At the rev-vdW-DF2 level, the reaction Ru(Me-amd)(CO)2* → Ru(CO)2* + Me-amd* on Ru(10-15) (Me-amd: N,N'-dimethylacetamidinate) shows a Ru-N bond length in the transition state (breaking bond) of 2.76 angstrom, a TS imaginary mode frequency with a frozen slab (absolute value) of 46 1/cm, a net Bader charge on the adsorbate in the activated complex of -0.71 e and a zero-point energy contribution to the forward activation barrier of 0.01 eV.